Simulation summary

Within HISS, Zn on Zr's site in monoclinic ZrO2 (space group P21/c) (net spin 2 μB at charge +2 and 1 μB at charge +1) (remark: the same atoms are lower as another defect; one charge is never the lowest (negative U); the host itself traps this carrier about as well; this method missed its lab check) is found to have a (2+/+) level relative to the valence band maximum of 1.20 eV and a (2+/+) level's depth below the conduction band minimum of 4.94 eV.
A Zn atom (neighbours O at 1.95, 1.99, 2.00 and 2.24 Å; nearest metal Zn at 2.76 Å; 3.96 Å from the defect) at an O vacancy (charge +2; the missing O was bonded to 2 Ga and 2 Zn; nearest metals Ga at 1.9 Å, Zn at 2.2 Å, Zn at 2.3 Å, Ga at 3.3 Å and Zn at 3.6 Å) in gallium zinc oxide (amorphous, 1 Ga per 1 Zn) was studied in LAK ΔSCF on r2SCAN geometries (remark: not checked against measurements; a learned potential made the glass; includes a lasting rearrangement of the glass; without the cell's charged background, about 0.2 eV higher per unit of positive charge), where its Zn 2p core-level binding energy shift relative to the Zn average in the defect-free film equals 0.83 eV.
An In atom (bonded to 5 O; 2.58 Å from the defect) at interstitial H (charge -1; as a hydroxyl; nearest metals Ga at 2.3 Å, Ga at 2.6 Å, In at 2.6 Å, Ga at 2.7 Å and In at 2.7 Å) in indium gallium oxide (amorphous, 1 In per 1 Ga) was studied in LAK on r2SCAN geometries (remark: such values missed their lab check, which had only other elements; a learned potential made the glass; metals trap two of the electrons, and in HSE06 such forms are almost never as stable as charge +1; includes a lasting rearrangement of the glass), where its QCC C_Q for In-115 equals -178 MHz.
An O atom (bonded to 2 In and 2 Zn; 3.39 Å from the defect) at an O vacancy with one H 3.6 Å away (charge -1; as H on metal; the missing O was bonded to 1 In and 3 Zn; the metals nearest to the vacant site are In at 2.0 Å, Zn at 2.1 Å, In at 2.4 Å, In at 2.6 Å and Zn at 3.1 Å) in amorphous In-Zn oxide (In:Zn = 1:1) was studied in LAK on r2SCAN geometries (remark: such values missed their lab check; a learned potential made the glass; it may ionize in a larger cell; metals trap two of the electrons, and in HSE06 such forms are almost never as stable as charge +1), where its ¹⁷O quadrupolar coupling constant C_Q equals -3.43 MHz.
Within optB86b-vdW, a bilayer of SnSSe (Se-Sn-S from the bottom) on SnS2 in AbC CbA stacking (sites lettered from the bottom, anions in capitals, strained to a common lattice) (remark: not checked against measurements; sensitive to the choice of valence shells) is found to have a stacking energy with respect to AbC AcB of 87.62 meV per unit cell and a spacing of the atomic planes bounding the van der Waals gap of 3.747 Å.
Within G0W0@ωB97X-D3(BJ)//ωB97X-D3(BJ), gaseous AlCl(NHMe) (name: chloro(methylamido)aluminium) (remark: not checked against measurements) is found to have an IE of occupied level 1, numbered from the top with degenerate levels merged of 8.5 eV, an IE of occupied level 2, numbered from the top with degenerate levels merged of 9.5 eV, an IE of occupied level 3, numbered from the top with degenerate levels merged of 11.9 eV, an IE of occupied level 4, numbered from the top with degenerate levels merged of 12.7 eV, an IE of occupied level 5, numbered from the top with degenerate levels merged of 13.8 eV and an IE of occupied level 6, numbered from the top with degenerate levels merged of 14.9 eV.
gaseous Hf(GeH3)(NMe2)3⁻ (doublet, anion of: tris(dimethylamido)(germyl)hafnium) was studied in ωB97X-D3(BJ) (remark: the ion is at best metastable), where its maximum N-Hf-N angle equals 119 °.
Within ωB97M-V/SMD//B3LYP-D4, the aqueous cleavage of the Si-Si bond of Si(OH)3-Si(SiH3)3 (a cluster model of silicon) by OH⁻ (3 further explicit waters, etchant at 1 mol/L, associative path) (remark: this method missed its lab check; in ωB97M-V/SMD it lies below a neighboring minimum, so is no barrier from that side) is found to have a relative Gibbs energy of TS2 (Si-Si cleavage, 25 °C, separated reactants = 0) of 0.6 kJ mol⁻¹.
Within rev-vdW-DF2, the band of the Mo-C stretch of CH3 bonded to Mo and Si (mixed with the skeletal bend at Si bonded to three C and three Mo; one mode per cell) at the reacting site after the step SiHMe3 → SiMe3* + H* on clean (110) surface of molybdenum (lateral cell size 1.1 nm²) (remark: such values missed their lab check in r2SCAN+rVV10; the product may have lower forms) is found to have a harmonic vibrational frequency of 325 cm⁻¹.
Within DD-r2SCAN, Ga on Si's site next to O on C's site in 4H-SiC (space group P63mc) (in its lowest form at each charge) (remark: not checked against measurements) is found to have a minimum principal component of the elastic dipole tensor, charge state -1, Fermi level at the valence band maximum (positive for expansion) of -3.0 eV, an intermediate principal double-force moment of the defect (elastic dipole, positive = expansive), charge -1, Fermi level at the top of the valence band of 10.0 eV and a most positive principal value of the elastic dipole tensor for charge state -1, Fermi level pinned at the VBM (positive for an expansive defect) of 22.7 eV.
The etch step (*Si)2(*SiH)SiH + H2O2(g) → (*Si)(*SiH)SiH(OH) + *Si(OH) (H2O2 breaking the Si-Si back bond; biaxially strained by -2%) on Si(100)-(2×1), with one H on each dimer atom (1.14 nm² cell) was studied in r2SCAN+rVV10, where its shift in the out-of-plane dipole per cell relative to the pre-step surface (positive toward vacuum, after reaction and loss of any volatile product) equals 0.12 e Å.
The Co_i defect in NiSi2 (nickel disilicide) (space group Fm-3m, #225) was studied in PBEsol on r2SCAN geometries (remark: not checked against measurements; it pushes an atom of Ni off its site), where its heat of solution of Co from bulk cobalt equals -0.08 eV.
The (Ge_Al + Hf_Al) complex in wurtzite aluminum nitride (space group P63mc, #186) (lowest-energy configuration for each charge state) was studied in DD-r2SCAN (remark: not checked against measurements), where its (0/-) level relative to the valence band maximum equals 5.26 eV, its pressure coefficient of the energy separation from the VBM up to the (0/-1) level equals 6 meV/GPa and its pressure coefficient of the (0/-1) transition level relative to the conduction band, as depth below the CBM equals 37 meV/GPa.
The (F_O + La_Al) complex in alpha-alumina (charge 0, spin 1/2, about C1 symmetry, nucleus: O with 4 Al at 1.86 to 1.98 Å, 1.9 Å from the atom with the most spin) was studied in HSE06 (remark: this charge is never the stable one), where its ¹⁷O A-tensor eigenvalue of smallest magnitude equals -55.7 MHz, its intermediate-magnitude principal value of the ¹⁷O hyperfine tensor equals -55.8 MHz, its ¹⁷O HFC principal value A_ii (greatest in magnitude) equals -68.6 MHz and its core-polarization contribution to the ¹⁷O isotropic hyperfine coupling constant equals 2.23 MHz.
V_O+H near the SiO2/Si0.75Ge0.25(001) interface, with the Si0.75Ge0.25 strained to Si (0.3 Å from interface 1 on the Si0.75Ge0.25 side) was studied in TASK (remark: one site in one model; shallow levels aren't counted), where its equilibrium trap charge state with the Fermi level at E_v of Si0.75Ge0.25 equals 1 e and its stable charge state at the CBM of Si0.75Ge0.25 equals -1 e.
Within r2SCAN, the As_i defect in Zn4SeS3 (space group P-43m, #215) (alloy with an ordered atomic arrangement) is found to have a closest arsenic–zinc distance, charge state +1 of 2.29 Å, a closest arsenic–sulfur distance, charge state 0 of 2.15 Å and a closest arsenic–sulfur distance, charge state -1 of 2.22 Å.
Mg on B's site next to a vacancy of N in BN (space group F-43m) (charge +1, spin 1/2, about C3v symmetry, nucleus: N with 4 B at 1.49 to 1.61 Å, 1.49 Å from the atom with the most spin, mean of 6 alike) was studied in PBEsol on HSE06 geometries, where its isotropic ¹⁴N hfcc equals 0.17 MHz, its nitrogen-14 anisotropic hyperfine parameter (A∥ − a)/2 equals 1.34 MHz, its ¹⁴N quadrupole coupling constant e²qQ/h equals -0.77 MHz and its atomic spin population (Voronoi partitioning) equals 0.020 electrons.
an O vacancy near the interface of amorphous Al2O3 on bixbyite In2O3(001) (4.8 Å into the bixbyite In2O3 from interface 2, at a site bonded to 4 In, Fermi level at the VBM of bixbyite In2O3, against O2 molecules) was studied in r2SCAN (remark: one site in one model; not converged with the cell's size; not checked against measurements), where its ΔE_f, charge state +2 equals 0.68 eV and its ΔE_f, charge state +1 equals 2.32 eV.
Within r2SCAN, an H atom (neighbours In at 1.80 Å (which has 4 O), In at 2.27 Å (5 O); nearest O at 2.39 and 2.64 Å) at an O vacancy holding one H (charge -1; as H on metal; the missing O was bonded to 3 In and 1 Zn; nearest metals In at 2.0 Å, Zn at 2.4 Å, In at 2.4 Å, In at 2.5 Å and Zn at 2.9 Å) in amorphous indium gallium zinc oxide with an atomic ratio of In:Ga:Zn = 2:1:3 (remark: such values missed their lab check, which had only other elements; a learned potential made the glass; metals trap two of the electrons, and in HSE06 such forms are almost never as stable as charge +1; includes a lasting rearrangement of the glass) is found to have a ²H QCC (C_Q) of 0.047 MHz and a η_Q of 0.23.
Within r2SCAN, RuO2 (space group P42/mnm) (rutile-type structure, in shear on (110) along [001], other stresses relaxed) (remark: run without spin, though a magnetic state lies lower at the highest stress; past the peak, where the crystal may have given way; past the first instability in r2SCAN) is found to have a normal strain ε_n across the shear plane at γ = 29.3% of 7.8 %.
A Cl atom (bonded to 3 Ti of the surface; one of 2 alike) of reacted HfCl4 (split into Cl2Hf (on Ti) and 2 × Cl (on Ti)) on clean (0001) surface of titanium (adsorption density 0.84 nm⁻²) was studied in RPBE ΔSCF on r2SCAN+rVV10 geometries (remark: not checked against measurements; other products may be lower), where its BE(Cl 2p3/2) + Φ(adsorbate-free surface) − BE(Cl 2p3/2, Cl bonded to Hf in HfCl4 gas) equals -2.12 eV.
gaseous RhH2(SiH3)(PF3)3 was studied in ωB97X-D3(BJ), where its permanent dipole moment equals 1.25 D.
Within HSE06 ΔSCF on r2SCAN geometries, the (Si_Sb + V_Sb) complex in zinc-blende gallium antimonide (space group F-43m, #216) (charge 0, atom: Si with 4 Ga at 2.39 to 2.45 Å, part of the defect) (remark: such values missed their lab check; one k-point can split like atoms by about 0.3 eV; the frozen core may make Si's shifts 10 to 20% too large) is found to have a Si 2p XPS chemical shift vs. Si on the Sb site (q = -1) of 0.30 eV.
The ligand transfer F* + SiCl4 → Cl* + SiFCl3, which hands Cl to a top In atom (originally bonded to 6 F; already with 1 Cl in place of as many F) on InF3 (01-12) (lateral cell area of 1.17 nm²) was studied in RPBE//r2SCAN+rVV10 (remark: r2SCAN+rVV10 missed its lab check on barriers; a lower path may exist; other bonds change too; the product has a lower form), where its overall activation barrier including product desorption (maximum energy increase from any state to a subsequent one) equals 1.41 eV.
Within r2SCAN, As vacancy close to the GaAs(110)/HfO2 interface (3.1 Å into the GaAs from interface 1, the upper (110) face of GaAs against HfO2, site bonded to 4 Ga) (remark: one site in one model; the defect moves or rebonds away from this site; not converged with the cell's size; the same calculation in HSE06 missed its lab check) is found to have a U_eff = E(q+1) + E(q−1) − 2E(q) at q = -2 of -0.55 eV.
the gas-phase reaction Ru(cyclo[CHCHCHCHN])(EtCp) + Si(OH)3(Si(OH)3) → Ru(Si(OH)3)(EtCp) + Si(OH)3(cyclo[NCHCHCHCH]) (second reactant: a molecular model of an oxygen vacancy, which is an Si-Si bond; surface modeled: silica) was studied in r2SCAN-D4//ωB97X-D3(BJ) (remark: not checked against measurements; the new group bends back onto the metal, which a surface may not allow), where its heat of reaction ΔH at 298 K equals 131.6 kJ mol⁻¹.
Within RPBE, a single W atom adsorbed on Hf(0001) (remark: the same calculation in r2SCAN+rVV10 missed its lab check on barriers; the program warned about an electronic state; functionals disagree on its spin; the slab's magnetism may be an artefact) is found to have an E_d (hopping, easiest direction) of 0.126 eV and an activation energy for adatom exchange with a surface atom of 1.088 eV.
A random distribution of N on the Si sublattice of TiSi (titanium monosilicide) (space group Pnma, #62) (defect-to-lattice-site ratio 6.2:100, corresponding to 12% of the silicon positions) was studied in LDA on PBEsol geometries (remark: many defects may have changed form on relaxing), where its N(E_F) equals 0.48 states/(eV atom).
Within HSE06 on r2SCAN+rVV10 geometries, a slab model of the orthorhombic Pca21 Hf0.5Zr0.5O2 (100) surface (free-standing, 6 cation layers) (unpassivated surfaces, +3% equibiaxial strain, polar direction c, Hf and Zr ordered in alternate layers) (remark: this method missed its lab check; it may have no barrier to the lower form; only metastable; the k-mesh can miss a band edge) is found to have a bulk-referenced IP on the positive side of the polarization of 8.00 eV.
an unsupported ultrathin film of rutile-phase GeO2 (P42/mnm) consisting of 4 cation planes parallel to (110) (2 adsorbed HCl per face in a 2×1 cell (36 Å²)) was studied in LDA on r2SCAN+rVV10 geometries (remark: not checked against measurements), where its surface energy (mean of both faces, relative to the crystal and free HCl at 0 K) equals -0.17 J/m2, its energy with respect to bulk rutile (P42/mnm) and gas-phase HCl at 0 K equals -48.1 meV per cation and its energy of adsorption on the initially bare film, per HCl (negative when energetically favoured) equals -1.619 eV.
Within RPBE, a single Cu atom adsorbed on V(110) (remark: the same calculation in r2SCAN+rVV10 missed its lab check on barriers; the slab's magnetism may be an artefact) is found to have an E_d (hopping, easiest direction) of 0.191 eV.
Within G0W0@ωB97X-D3(BJ)//ωB97X-D3(BJ), gaseous Cu(hfac)(vtms) (name: (hexafluoroacetylacetonato)(vinyltrimethylsilane)copper) (remark: not checked against measurements) is found to have an IE of occupied level 7, numbered from the top with degenerate levels merged of 11.1 eV, an IE of occupied level 8, numbered from the top with degenerate levels merged of 11.2 eV, an IE of occupied level 9, numbered from the top with degenerate levels merged of 11.5 eV, an IE of occupied level 10, numbered from the top with degenerate levels merged of 11.7 eV, an IE of occupied level 11, numbered from the top with degenerate levels merged of 12.5 eV and an IE of occupied level 12, numbered from the top with degenerate levels merged of 13.9 eV.